{"formula": "triclinic C24H16Cu4N30", "sg": "P-1", "xc": "r2SCAN+rVV10", "1s-projected electron count per H site in the occupied bands": 0.6, "occupied H 1s band center relative to the valence band maximum [eV]": -6.71}
{"formula": "triclinic Cs4CuGe2O7", "sg": "P-1", "xc": "r2SCAN+U", "5p-projected electron count per Cs site in the occupied bands": 5.9, "occupied Cs 5p band center relative to the valence band maximum [eV]": -7.51, "3d-projected electron count per Cu site in the occupied bands": 9.2, "occupied Cu 3d band center relative to the valence band maximum [eV]": -3.52, "4s-projected electron count per Ge site in the occupied bands": 0.5, "occupied Ge 4s band center relative to the valence band maximum [eV]": -6.88}
{"formula": "cubic ScCoRhGa", "sg": "F-43m", "xc": "DFT-r2SCAN", "3d-projected electron count per Sc site in the occupied bands": 1.9, "band center ε_3d − EF of occupied Sc states [eV]": -2.41, "3d-projected electron count per Co site in the occupied bands": 7.9, "band center ε_3d − EF of occupied Co states [eV]": -1.61, "4d-projected electron count per Rh site in the occupied bands": 8.4, "band center ε_4d − EF of occupied Rh states [eV]": -2.76}
{"formula": "monoclinic K3Na2NpO6", "sg": "C2/m", "xc": "DFT-r2SCAN", "3p-projected electron count per K site in the occupied bands": 6.0, "occupied K 3p band center relative to the valence band maximum [eV]": -12.22, "6d-projected electron count per Np site in the occupied bands": 1.8, "occupied Np 6d band center relative to the valence band maximum [eV]": -2.70, "5f-projected electron count per Np site in the occupied bands": 3.5, "occupied Np 5f band center relative to the valence band maximum [eV]": -1.63}
{"formula": "monoclinic Rb3Ce2ZrS6", "sg": "C2/m", "xc": "r2SCAN+rVV10", "4p-projected electron count per Rb site in the occupied bands": 6.0, "band center ε_4p − EF of occupied Rb states [eV]": -12.65, "5d-projected electron count per Ce site in the occupied bands": 1.8, "4f-projected electron count per Ce site in the occupied bands": 1.2, "band center ε_4f − EF of occupied Ce states [eV]": -0.80, "4d-projected electron count per Zr site in the occupied bands": 2.6}
{"formula": "monoclinic AgCu3F9", "sg": "P21", "xc": "r2SCAN+U", "4d-projected electron count per Ag site in the occupied bands": 9.3, "occupied Ag 4d band center relative to the valence band maximum [eV]": -2.09, "3d-projected electron count per Cu site in the occupied bands": 8.9, "occupied Cu 3d band center relative to the valence band maximum [eV]": -3.71, "2p-projected electron count per F site in the occupied bands": 5.7, "occupied F 2p band center relative to the valence band maximum [eV]": -2.97}
{"formula": "CuPdSbS3", "sg": "P212121", "xc": "DFT-r2SCAN", "5p-projected electron count per Sb site in the occupied bands": 2.5, "3p-projected electron count per S site in the occupied bands": 4.6, "occupied S 3p band center relative to the valence band maximum [eV]": -3.87}
{"formula": "monoclinic Y2Ag3GeTe6", "sg": "C2/m", "xc": "r2SCAN+rVV10", "5s-projected electron count per Te site in the occupied bands": 1.8, "band center ε_5s − EF of occupied Te states [eV]": -10.96, "5p-projected electron count per Te site in the occupied bands": 4.6, "band center ε_5p − EF of occupied Te states [eV]": -2.41}
{"formula": "tetragonal Y2Ni2Rh5Zn", "sg": "P4/mbm", "xc": "DFT-r2SCAN", "3d-projected electron count per Zn site in the occupied bands": 10, "band center ε_3d − EF of occupied Zn states [eV]": -6.98}
{"formula": "triclinic C18H18N8Pd", "sg": "P-1", "xc": "r2SCAN+rVV10", "1s-projected electron count per H site in the occupied bands": 0.7, "occupied H 1s band center relative to the valence band maximum [eV]": -5.65}
{"formula": "cubic Tb3Cu3Sb4", "sg": "I-43d", "xc": "DFT-r2SCAN", "5p-projected electron count per Sb site in the occupied bands": 3.8, "occupied Sb 5p band center relative to the valence band maximum [eV]": -2.86}
{"formula": "monoclinic InWO4F", "sg": "C2/m", "xc": "DFT-r2SCAN", "2p-projected electron count per O site in the occupied bands": 4.8, "occupied O 2p band center relative to the valence band maximum [eV]": -1.73, "2p-projected electron count per F site in the occupied bands": 5.6, "occupied F 2p band center relative to the valence band maximum [eV]": -2.10}
{"formula": "C22H8F14N2O4", "sg": "P-1", "xc": "r2SCAN+rVV10", "2p-projected electron count per C site in the occupied bands": 2.3, "occupied C 2p band center relative to the valence band maximum [eV]": -5.50, "1s-projected electron count per H site in the occupied bands": 0.7, "occupied H 1s band center relative to the valence band maximum [eV]": -5.33, "2p-projected electron count per O site in the occupied bands": 4.6, "occupied O 2p band center relative to the valence band maximum [eV]": -2.65}
{"formula": "monoclinic BaAgI3", "sg": "C2/m", "xc": "r2SCAN+rVV10", "4d-projected electron count per Ag site in the occupied bands": 9.9, "occupied Ag 4d band center relative to the valence band maximum [eV]": -2.76, "5p-projected electron count per Ba site in the occupied bands": 6.0, "occupied Ba 5p band center relative to the valence band maximum [eV]": -12.82, "5p-projected electron count per I site in the occupied bands": 5.6, "occupied I 5p band center relative to the valence band maximum [eV]": -1.83}
{"formula": "TiPd4Au", "sg": "Cmme", "xc": "DFT-r2SCAN", "3d-projected electron count per Ti site in the occupied bands": 2.6, "band center ε_3d − EF of occupied Ti states [eV]": -2.44, "4d-projected electron count per Pd site in the occupied bands": 9.3, "band center ε_4d − EF of occupied Pd states [eV]": -2.80, "5d-projected electron count per Au site in the occupied bands": 9.6, "band center ε_5d − EF of occupied Au states [eV]": -4.83}
{"formula": "triclinic C14H14CuN4O8", "sg": "P-1", "xc": "r2SCAN+rVV10", "3d-projected electron count per Cu site in the occupied bands": 9.3, "occupied Cu 3d band center relative to the valence band maximum [eV]": -2.17, "2p-projected electron count per C site in the occupied bands": 2.5, "occupied C 2p band center relative to the valence band maximum [eV]": -6.14, "2p-projected electron count per O site in the occupied bands": 4.7, "occupied O 2p band center relative to the valence band maximum [eV]": -3.73}
{"formula": "Pd4GaSn2", "sg": "P1", "xc": "DFT-r2SCAN", "4d-projected electron count per Pd site in the occupied bands": 9.3, "band center ε_4d − EF of occupied Pd states [eV]": -3.37, "4s-projected electron count per Ga site in the occupied bands": 1.2, "band center ε_4s − EF of occupied Ga states [eV]": -7.01, "4p-projected electron count per Ga site in the occupied bands": 2.1, "band center ε_4p − EF of occupied Ga states [eV]": -3.81}
{"formula": "tetragonal Y2MgAu3Ga4", "sg": "P-4m2", "xc": "DFT-r2SCAN", "4d-projected electron count per Y site in the occupied bands": 2.0, "band center ε_4d − EF of occupied Y states [eV]": -2.32, "5d-projected electron count per Au site in the occupied bands": 9.5, "band center ε_5d − EF of occupied Au states [eV]": -5.37, "4s-projected electron count per Ga site in the occupied bands": 1.3, "band center ε_4s − EF of occupied Ga states [eV]": -6.73}
{"formula": "Y3RhO6", "sg": "R-3", "xc": "DFT-r2SCAN", "4d-projected electron count per Y site in the occupied bands": 1.2, "occupied Y 4d band center relative to the valence band maximum [eV]": -3.82, "4d-projected electron count per Rh site in the occupied bands": 7.3, "occupied Rh 4d band center relative to the valence band maximum [eV]": -2.09, "2p-projected electron count per O site in the occupied bands": 4.9, "occupied O 2p band center relative to the valence band maximum [eV]": -3.36}
{"formula": "monoclinic ordered HfPtSn0.5Ge0.5", "sg": "Pm", "xc": "DFT-r2SCAN", "5d-projected electron count per Hf site in the occupied bands": 2.9, "occupied Hf 5d band center relative to the valence band maximum [eV]": -2.63, "5d-projected electron count per Pt site in the occupied bands": 8.8, "occupied Pt 5d band center relative to the valence band maximum [eV]": -4.21, "5s-projected electron count per Sn site in the occupied bands": 1.3, "occupied Sn 5s band center relative to the valence band maximum [eV]": -7.94}
{"formula": "BaNiZn11", "sg": "C2/m", "xc": "DFT-r2SCAN", "5p-projected electron count per Ba site in the occupied bands": 6.0, "band center ε_5p − EF of occupied Ba states [eV]": -13.13, "3d-projected electron count per Ni site in the occupied bands": 9.1, "band center ε_3d − EF of occupied Ni states [eV]": -1.72, "3d-projected electron count per Zn site in the occupied bands": 10, "band center ε_3d − EF of occupied Zn states [eV]": -7.59}
{"formula": "orthorhombic K2RuONI5", "sg": "Pnma", "xc": "r2SCAN+rVV10", "2p-projected electron count per N site in the occupied bands": 2.7, "occupied N 2p band center relative to the valence band maximum [eV]": -8.19, "5p-projected electron count per I site in the occupied bands": 5.4, "occupied I 5p band center relative to the valence band maximum [eV]": -1.53}
{"formula": "tetragonal NdZnSbO", "sg": "P4/nmm", "xc": "DFT-r2SCAN", "5p-projected electron count per Sb site in the occupied bands": 4.4, "occupied Sb 5p band center relative to the valence band maximum [eV]": -2.78, "2p-projected electron count per O site in the occupied bands": 4.8, "occupied O 2p band center relative to the valence band maximum [eV]": -4.52}
{"formula": "rhombohedral ordered Y2Mg0.5Zn0.5Ag", "sg": "R-3m", "xc": "DFT-r2SCAN", "4d-projected electron count per Y site in the occupied bands": 2.3, "band center ε_4d − EF of occupied Y states [eV]": -1.62, "4d-projected electron count per Ag site in the occupied bands": 9.7, "band center ε_4d − EF of occupied Ag states [eV]": -5.09, "3d-projected electron count per Zn site in the occupied bands": 9.9, "band center ε_3d − EF of occupied Zn states [eV]": -7.25}